Task: estimate the r²SCAN+rVV10 result for a single W adatom on a pseudomorphic Nb overlayer two atomic layers thick on W(110) (remark: this method missed its lab check on metal adatoms; the added element's arrangement is assumed).
Answer: adsorption energy from the free atom (negative if bound) -5.308 eV

Q: What does r²SCAN+rVV10 give for an isolated Al adatom on Pd(111) (remark: this method missed its lab check on metal adatoms; the slab's magnetism may be an artefact)?
A: The adsorption energy from the free atom (negative if bound) is -4.999 eV.